Simulation summary

Calculations on vacant O site in amorphous In–Ga–Zn oxide (In:Ga:Zn = 1:2:1) (realization no. 7 of the 171-atom cell) with HISS + transition-state theory with r2SCAN prefactors (remark: a learned potential made the glass; not checked against measurements) yield a log10 of the defect's diffusivity in cm²/s (charge +2, at 100 °C) of -28.7, a log10 of the defect's diffusivity in cm²/s (charge +2, at 200 °C) of -22.8, a log10 of the defect's diffusivity in cm²/s (charge +2, at 300 °C) of -18.9 and a log10 of the defect's diffusivity in cm²/s (charge +2, at 400 °C) of -16.2.
Calculations on V_O in amorphous Ga-Zn-O (Ga:Zn = 1:1 at. ratio) (realization no. 7 of the 162-atom cell) with HSE06 + transition-state theory with r2SCAN prefactors (remark: a learned potential made the glass; not checked against measurements) yield a log10 of the defect's diffusivity in cm²/s (at 100 °C, Fermi level at the conduction band minimum, with trapping at charge 0) of -27.5, a log10 of the defect's diffusivity in cm²/s (at 200 °C, Fermi level at the conduction band minimum, with trapping at charge 0) of -21.7, a log10 of the defect's diffusivity in cm²/s (at 300 °C, Fermi level at the conduction band minimum, with trapping at charge 0) of -18.0 and a log10 of the defect's diffusivity in cm²/s (at 400 °C, Fermi level at the conduction band minimum, with trapping at charge 0) of -15.4.
With HSE06 (relaxed in HSE06) + transition-state theory with r2SCAN prefactors, we obtain for interstitial hydrogen in amorphous indium gallium zinc oxide (In:Ga:Zn = 1:4:1) (realization no. 6 of the 174-atom cell) (remark: a learned potential made the glass; the activation energy is too high, to judge by measurements) a log10 of the defect's diffusivity in cm²/s (at 100 °C, Fermi level at the conduction band minimum, with trapping at charge -1) of -21.0, a log10 of the defect's diffusivity in cm²/s (at 200 °C, Fermi level at the conduction band minimum, with trapping at charge -1) of -16.8, a log10 of the defect's diffusivity in cm²/s (at 300 °C, Fermi level at the conduction band minimum, with trapping at charge -1) of -14.0 and a log10 of the defect's diffusivity in cm²/s (at 400 °C, Fermi level at the conduction band minimum, with trapping at charge -1) of -12.1.
With HSE06 + transition-state theory with r2SCAN prefactors, we obtain for interstitial H in amorphous In-Zn oxide (In:Zn = 2:1) (168-atom sample no. 4) (remark: a learned potential made the glass; the activation energy is too high, to judge by measurements) a log10 of the defect's diffusivity in cm²/s (charge +1, at 100 °C) of -19.6, a log10 of the defect's diffusivity in cm²/s (charge +1, at 200 °C) of -15.8, a log10 of the defect's diffusivity in cm²/s (charge +1, at 300 °C) of -13.3 and a log10 of the defect's diffusivity in cm²/s (charge +1, at 400 °C) of -11.5.
With DD-PBE0 + transition-state theory with r2SCAN prefactors, we obtain for an O vacancy in amorphous InGaZnO4 of low density (5.53 g/cm³) (168-atom sample no. 4) (remark: a learned potential made the glass; not checked against measurements; the highest saddle's energy is only estimated; corrected for the glass's own relaxation) a log10 of the defect's diffusivity in cm²/s (charge +2, at 100 °C) of -17.9, a log10 of the defect's diffusivity in cm²/s (charge +2, at 200 °C) of -14.4, a log10 of the defect's diffusivity in cm²/s (charge +2, at 300 °C) of -12.2 and a log10 of the defect's diffusivity in cm²/s (charge +2, at 400 °C) of -10.5.
Calculations on an O vacancy in amorphous In-Ga-Zn oxide (In:Ga:Zn = 3:1:2) (168-atom sample no. 2) with DD-PBE0 + transition-state theory with r2SCAN prefactors (remark: a learned potential made the glass; not checked against measurements) yield a log10 of the defect's diffusivity in cm²/s (at 100 °C, Fermi level at the conduction band minimum, with trapping at charge 0) of -21.3, a log10 of the defect's diffusivity in cm²/s (at 200 °C, Fermi level at the conduction band minimum, with trapping at charge 0) of -17.2, a log10 of the defect's diffusivity in cm²/s (at 300 °C, Fermi level at the conduction band minimum, with trapping at charge 0) of -14.6 and a log10 of the defect's diffusivity in cm²/s (at 400 °C, Fermi level at the conduction band minimum, with trapping at charge 0) of -12.7.
With HISS + transition-state theory with r2SCAN prefactors, we obtain for vacant O site in amorphous In–Ga–Zn oxide (In:Ga:Zn = 2:1:1) (realization no. 7 of the 171-atom cell) (remark: a learned potential made the glass; not checked against measurements; the highest saddle's energy is only estimated; corrected for the glass's own relaxation) a log10 of the defect's diffusivity in cm²/s (at 100 °C, Fermi level at the conduction band minimum, with trapping at charge 0) of -19.7, a log10 of the defect's diffusivity in cm²/s (at 200 °C, Fermi level at the conduction band minimum, with trapping at charge 0) of -15.8, a log10 of the defect's diffusivity in cm²/s (at 300 °C, Fermi level at the conduction band minimum, with trapping at charge 0) of -13.3 and a log10 of the defect's diffusivity in cm²/s (at 400 °C, Fermi level at the conduction band minimum, with trapping at charge 0) of -11.6.
With r2SCAN + transition-state theory, we obtain for interstitial H in amorphous In-Ga-Zn oxide (In:Ga:Zn = 1:1:2) (162-atom sample no. 2) (remark: a learned potential made the glass; the activation energy is too high, to judge by measurements) a log10 of the defect's diffusivity in cm²/s (charge +1, at 100 °C) of -15.7, a log10 of the defect's diffusivity in cm²/s (charge +1, at 200 °C) of -13.0, a log10 of the defect's diffusivity in cm²/s (charge +1, at 300 °C) of -11.3 and a log10 of the defect's diffusivity in cm²/s (charge +1, at 400 °C) of -10.0.
Calculations on interstitial H in amorphous Ga-Zn-O with an Ga/Zn atomic ratio of 1/5 (realization no. 4 of the 150-atom cell) with HISS + transition-state theory with r2SCAN prefactors (remark: a learned potential made the glass; the activation energy is too high, to judge by measurements) yield a log10 of the defect's diffusivity in cm²/s (charge +1, at 100 °C) of -15.8, a log10 of the defect's diffusivity in cm²/s (charge +1, at 200 °C) of -12.8, a log10 of the defect's diffusivity in cm²/s (charge +1, at 300 °C) of -10.8 and a log10 of the defect's diffusivity in cm²/s (charge +1, at 400 °C) of -9.5.
With r2SCAN + transition-state theory, we obtain for interstitial H in amorphous In-Ga-O with an In/Ga atomic ratio of 1/5 (realization no. 2 of the 180-atom cell) (remark: a learned potential made the glass; the activation energy is too high, to judge by measurements) a log10 of the defect's diffusivity in cm²/s (at 100 °C, Fermi level at the conduction band minimum, with trapping at charge -1) of -19.5, a log10 of the defect's diffusivity in cm²/s (at 200 °C, Fermi level at the conduction band minimum, with trapping at charge -1) of -15.9, a log10 of the defect's diffusivity in cm²/s (at 300 °C, Fermi level at the conduction band minimum, with trapping at charge -1) of -13.5 and a log10 of the defect's diffusivity in cm²/s (at 400 °C, Fermi level at the conduction band minimum, with trapping at charge -1) of -11.9.
Calculations on interstitial H in amorphous In-Zn oxide (In:Zn = 1:2) (156-atom sample no. 7) with HISS + transition-state theory with r2SCAN prefactors (remark: a learned potential made the glass; the activation energy is too high, to judge by measurements; a lower path may be missing) yield a log10 of the defect's diffusivity in cm²/s (charge +1, at 100 °C) of -18.6, a log10 of the defect's diffusivity in cm²/s (charge +1, at 200 °C) of -14.8, a log10 of the defect's diffusivity in cm²/s (charge +1, at 300 °C) of -12.3 and a log10 of the defect's diffusivity in cm²/s (charge +1, at 400 °C) of -10.5.
With r2SCAN + transition-state theory, we obtain for an O vacancy in amorphous In-Ga-Zn oxide (In:Ga:Zn = 1:1:4) (mean over samples) (remark: a learned potential made the glass; not checked against measurements) a log10 of the defect's diffusivity in cm²/s (at 100 °C, Fermi level at the conduction band minimum, with trapping at charge 0) of -19.8, a log10 of the defect's diffusivity in cm²/s (at 200 °C, Fermi level at the conduction band minimum, with trapping at charge 0) of -15.9, a log10 of the defect's diffusivity in cm²/s (at 300 °C, Fermi level at the conduction band minimum, with trapping at charge 0) of -13.3 and a log10 of the defect's diffusivity in cm²/s (at 400 °C, Fermi level at the conduction band minimum, with trapping at charge 0) of -11.4.
With HISS + transition-state theory with r2SCAN prefactors, we obtain for interstitial hydrogen in amorphous Ga2O3 (mean value over samples) (remark: a learned potential made the glass; the activation energy is too high, to judge by measurements) a log10 of the defect's diffusivity in cm²/s (at 100 °C, Fermi level at the conduction band minimum, with trapping at charge -1) of -30.1, a log10 of the defect's diffusivity in cm²/s (at 200 °C, Fermi level at the conduction band minimum, with trapping at charge -1) of -24.0, a log10 of the defect's diffusivity in cm²/s (at 300 °C, Fermi level at the conduction band minimum, with trapping at charge -1) of -20.0 and a log10 of the defect's diffusivity in cm²/s (at 400 °C, Fermi level at the conduction band minimum, with trapping at charge -1) of -17.2.
Calculations on an O vacancy in amorphous Ga-Zn oxide (Ga:Zn = 2:1) (168-atom sample no. 5) with r2SCAN + transition-state theory (remark: a learned potential made the glass; not checked against measurements; a lower path may be missing) yield a log10 of the defect's diffusivity in cm²/s (at 100 °C, Fermi level at the conduction band minimum, with trapping at charge 0) of -20.8, a log10 of the defect's diffusivity in cm²/s (at 200 °C, Fermi level at the conduction band minimum, with trapping at charge 0) of -17.1, a log10 of the defect's diffusivity in cm²/s (at 300 °C, Fermi level at the conduction band minimum, with trapping at charge 0) of -14.6 and a log10 of the defect's diffusivity in cm²/s (at 400 °C, Fermi level at the conduction band minimum, with trapping at charge 0) of -12.9.
With HISS + transition-state theory with r2SCAN prefactors, we obtain for vacant O site in amorphous In–Ga–Zn oxide (In:Ga:Zn = 1:3:2) (realization no. 3 of the 168-atom cell) (remark: a learned potential made the glass; not checked against measurements) a log10 of the defect's diffusivity in cm²/s (at 100 °C, Fermi level at the conduction band minimum, with trapping at charge 0) of -31.9, a log10 of the defect's diffusivity in cm²/s (at 200 °C, Fermi level at the conduction band minimum, with trapping at charge 0) of -25.2, a log10 of the defect's diffusivity in cm²/s (at 300 °C, Fermi level at the conduction band minimum, with trapping at charge 0) of -21.0 and a log10 of the defect's diffusivity in cm²/s (at 400 °C, Fermi level at the conduction band minimum, with trapping at charge 0) of -17.9.
With HISS + transition-state theory with r2SCAN prefactors, we obtain for interstitial H in amorphous In-Ga-Zn oxide (In:Ga:Zn = 2:1:3) (162-atom sample no. 1) (remark: a learned potential made the glass; the activation energy is too high, to judge by measurements) a log10 of the defect's diffusivity in cm²/s (charge +1, at 100 °C) of -21.3, a log10 of the defect's diffusivity in cm²/s (charge +1, at 200 °C) of -17.1, a log10 of the defect's diffusivity in cm²/s (charge +1, at 300 °C) of -14.4 and a log10 of the defect's diffusivity in cm²/s (charge +1, at 400 °C) of -12.4.
With HSE06 (relaxed in HSE06) + transition-state theory with r2SCAN prefactors, we obtain for interstitial hydrogen in amorphous indium gallium zinc oxide (In:Ga:Zn = 1:3:6) (realization no. 2 of the 154-atom cell) (remark: a learned potential made the glass; the activation energy is too high, to judge by measurements) a log10 of the defect's diffusivity in cm²/s (at 100 °C, Fermi level at the conduction band minimum, with trapping at charge -1) of -18.1, a log10 of the defect's diffusivity in cm²/s (at 200 °C, Fermi level at the conduction band minimum, with trapping at charge -1) of -14.4, a log10 of the defect's diffusivity in cm²/s (at 300 °C, Fermi level at the conduction band minimum, with trapping at charge -1) of -12.0 and a log10 of the defect's diffusivity in cm²/s (at 400 °C, Fermi level at the conduction band minimum, with trapping at charge -1) of -10.3.
Calculations on an O vacancy in amorphous In-Ga-Zn oxide (In:Ga:Zn = 2:3:1) (174-atom sample no. 5) with HISS + transition-state theory with r2SCAN prefactors (remark: a learned potential made the glass; not checked against measurements) yield a log10 of the defect's diffusivity in cm²/s (charge +2, at 100 °C) of -24.1, a log10 of the defect's diffusivity in cm²/s (charge +2, at 200 °C) of -19.2, a log10 of the defect's diffusivity in cm²/s (charge +2, at 300 °C) of -16.1 and a log10 of the defect's diffusivity in cm²/s (charge +2, at 400 °C) of -13.9.
Calculations on interstitial hydrogen in amorphous In2O3 (mean value over samples) with HISS + transition-state theory with r2SCAN prefactors (remark: a learned potential made the glass; the activation energy is too high, to judge by measurements) yield a log10 of the defect's diffusivity in cm²/s (at 100 °C, Fermi level at the conduction band minimum, with trapping at charge -1) of -19.1, a log10 of the defect's diffusivity in cm²/s (at 200 °C, Fermi level at the conduction band minimum, with trapping at charge -1) of -15.3, a log10 of the defect's diffusivity in cm²/s (at 300 °C, Fermi level at the conduction band minimum, with trapping at charge -1) of -12.9 and a log10 of the defect's diffusivity in cm²/s (at 400 °C, Fermi level at the conduction band minimum, with trapping at charge -1) of -11.2.
Calculations on an O vacancy in amorphous In-Ga-Zn oxide (In:Ga:Zn = 2:1:2) (161-atom sample no. 6) with HISS + transition-state theory with r2SCAN prefactors (remark: a learned potential made the glass; not checked against measurements; the highest saddle's energy is only estimated; corrected for the glass's own relaxation) yield a log10 of the defect's diffusivity in cm²/s (charge +2, at 100 °C) of -24.3, a log10 of the defect's diffusivity in cm²/s (charge +2, at 200 °C) of -19.5, a log10 of the defect's diffusivity in cm²/s (charge +2, at 300 °C) of -16.4 and a log10 of the defect's diffusivity in cm²/s (charge +2, at 400 °C) of -14.2.
Calculations on interstitial hydrogen in amorphous indium gallium zinc oxide (In:Ga:Zn = 2:2:1) (realization no. 3 of the 168-atom cell) with DD-PBE0 + transition-state theory with r2SCAN prefactors (remark: a learned potential made the glass; the activation energy is too high, to judge by measurements) yield a log10 of the defect's diffusivity in cm²/s (charge +1, at 100 °C) of -18.4, a log10 of the defect's diffusivity in cm²/s (charge +1, at 200 °C) of -14.9, a log10 of the defect's diffusivity in cm²/s (charge +1, at 300 °C) of -12.6 and a log10 of the defect's diffusivity in cm²/s (charge +1, at 400 °C) of -11.0.
Calculations on V_O in amorphous In-Ga-O (In:Ga = 2:1 at. ratio) (realization no. 1 of the 180-atom cell) with r2SCAN + transition-state theory (remark: a learned potential made the glass; not checked against measurements) yield a log10 of the defect's diffusivity in cm²/s (charge +2, at 100 °C) of -16.6, a log10 of the defect's diffusivity in cm²/s (charge +2, at 200 °C) of -13.1, a log10 of the defect's diffusivity in cm²/s (charge +2, at 300 °C) of -11.0 and a log10 of the defect's diffusivity in cm²/s (charge +2, at 400 °C) of -9.5.
With DD-PBE0 + transition-state theory with r2SCAN prefactors, we obtain for V_O in amorphous Ga-Zn-O (Ga:Zn = 1:2 at. ratio) (realization no. 5 of the 156-atom cell) (remark: a learned potential made the glass; not checked against measurements) a log10 of the defect's diffusivity in cm²/s (charge +2, at 100 °C) of -21.9, a log10 of the defect's diffusivity in cm²/s (charge +2, at 200 °C) of -17.2, a log10 of the defect's diffusivity in cm²/s (charge +2, at 300 °C) of -14.1 and a log10 of the defect's diffusivity in cm²/s (charge +2, at 400 °C) of -11.9.
Calculations on interstitial hydrogen in amorphous indium gallium zinc oxide (In:Ga:Zn = 10:1:1) (realization no. 6 of the 177-atom cell) with r2SCAN + transition-state theory (remark: a learned potential made the glass; the activation energy is too high, to judge by measurements) yield a log10 of the defect's diffusivity in cm²/s (charge +1, at 100 °C) of -17.7, a log10 of the defect's diffusivity in cm²/s (charge +1, at 200 °C) of -14.1, a log10 of the defect's diffusivity in cm²/s (charge +1, at 300 °C) of -11.9 and a log10 of the defect's diffusivity in cm²/s (charge +1, at 400 °C) of -10.3.
With DD-PBE0 + transition-state theory with r2SCAN prefactors, we obtain for interstitial H in amorphous In-Ga-O with an In/Ga atomic ratio of 3/1 (mean value over samples) (remark: a learned potential made the glass; the activation energy is too high, to judge by measurements) a log10 of the defect's diffusivity in cm²/s (charge +1, at 100 °C) of -18.1, a log10 of the defect's diffusivity in cm²/s (charge +1, at 200 °C) of -14.6, a log10 of the defect's diffusivity in cm²/s (charge +1, at 300 °C) of -12.4 and a log10 of the defect's diffusivity in cm²/s (charge +1, at 400 °C) of -10.8.
Calculations on interstitial H in amorphous In-Zn oxide (In:Zn = 5:1) (mean over samples) with r2SCAN + transition-state theory (remark: a learned potential made the glass; the activation energy is too high, to judge by measurements) yield a log10 of the defect's diffusivity in cm²/s (charge +1, at 100 °C) of -17.2, a log10 of the defect's diffusivity in cm²/s (charge +1, at 200 °C) of -13.9, a log10 of the defect's diffusivity in cm²/s (charge +1, at 300 °C) of -11.8 and a log10 of the defect's diffusivity in cm²/s (charge +1, at 400 °C) of -10.3.
With HSE06 (relaxed in HSE06) + transition-state theory with r2SCAN prefactors, we obtain for V_O in amorphous Ga-Zn-O (Ga:Zn = 5:1 at. ratio) (realization no. 4 of the 174-atom cell) (remark: a learned potential made the glass; not checked against measurements) a log10 of the defect's diffusivity in cm²/s (at 100 °C, Fermi level at the conduction band minimum, with trapping at charge 0) of -38.5, a log10 of the defect's diffusivity in cm²/s (at 200 °C, Fermi level at the conduction band minimum, with trapping at charge 0) of -30.3, a log10 of the defect's diffusivity in cm²/s (at 300 °C, Fermi level at the conduction band minimum, with trapping at charge 0) of -24.9 and a log10 of the defect's diffusivity in cm²/s (at 400 °C, Fermi level at the conduction band minimum, with trapping at charge 0) of -21.2.
With DD-PBE0 + transition-state theory with r2SCAN prefactors, we obtain for interstitial H in amorphous In-Ga-O with an In/Ga atomic ratio of 1/1 (realization no. 3 of the 180-atom cell) (remark: a learned potential made the glass; the activation energy is too high, to judge by measurements) a log10 of the defect's diffusivity in cm²/s (charge +1, at 100 °C) of -20.1, a log10 of the defect's diffusivity in cm²/s (charge +1, at 200 °C) of -15.9, a log10 of the defect's diffusivity in cm²/s (charge +1, at 300 °C) of -13.3 and a log10 of the defect's diffusivity in cm²/s (charge +1, at 400 °C) of -11.4.
With HSE06 (relaxed in HSE06) + transition-state theory with r2SCAN prefactors, we obtain for vacant O site in amorphous In–Ga–Zn oxide (In:Ga:Zn = 5:1:6) (realization no. 5 of the 162-atom cell) (remark: a learned potential made the glass; not checked against measurements) a log10 of the defect's diffusivity in cm²/s (at 100 °C, Fermi level at the conduction band minimum, with trapping at charge 0) of -15.5, a log10 of the defect's diffusivity in cm²/s (at 200 °C, Fermi level at the conduction band minimum, with trapping at charge 0) of -12.4, a log10 of the defect's diffusivity in cm²/s (at 300 °C, Fermi level at the conduction band minimum, with trapping at charge 0) of -10.5 and a log10 of the defect's diffusivity in cm²/s (at 400 °C, Fermi level at the conduction band minimum, with trapping at charge 0) of -9.1.
With DD-PBE0 + transition-state theory with r2SCAN prefactors, we obtain for V_O in amorphous In-Zn-O (In:Zn = 1:1 at. ratio) (mean value over samples) (remark: a learned potential made the glass; not checked against measurements) a log10 of the defect's diffusivity in cm²/s (charge +2, at 100 °C) of -18.6, a log10 of the defect's diffusivity in cm²/s (charge +2, at 200 °C) of -15.1, a log10 of the defect's diffusivity in cm²/s (charge +2, at 300 °C) of -12.9 and a log10 of the defect's diffusivity in cm²/s (charge +2, at 400 °C) of -11.3.
Calculations on an O vacancy in amorphous In-Ga-Zn oxide (In:Ga:Zn = 3:2:1) (mean over samples) with HSE06 (relaxed in HSE06) + transition-state theory with r2SCAN prefactors (remark: a learned potential made the glass; not checked against measurements) yield a log10 of the defect's diffusivity in cm²/s (at 100 °C, Fermi level at the conduction band minimum, with trapping at charge 0) of -19.8, a log10 of the defect's diffusivity in cm²/s (at 200 °C, Fermi level at the conduction band minimum, with trapping at charge 0) of -15.8, a log10 of the defect's diffusivity in cm²/s (at 300 °C, Fermi level at the conduction band minimum, with trapping at charge 0) of -13.2 and a log10 of the defect's diffusivity in cm²/s (at 400 °C, Fermi level at the conduction band minimum, with trapping at charge 0) of -11.4.
With HSE06 (relaxed in HSE06) + transition-state theory with r2SCAN prefactors, we obtain for vacant O site in amorphous In–Ga–Zn oxide (In:Ga:Zn = 4:2:3) (realization no. 2 of the 168-atom cell) (remark: a learned potential made the glass; not checked against measurements) a log10 of the defect's diffusivity in cm²/s (at 100 °C, Fermi level at the conduction band minimum, with trapping at charge 0) of -16.9, a log10 of the defect's diffusivity in cm²/s (at 200 °C, Fermi level at the conduction band minimum, with trapping at charge 0) of -13.6, a log10 of the defect's diffusivity in cm²/s (at 300 °C, Fermi level at the conduction band minimum, with trapping at charge 0) of -11.4 and a log10 of the defect's diffusivity in cm²/s (at 400 °C, Fermi level at the conduction band minimum, with trapping at charge 0) of -9.8.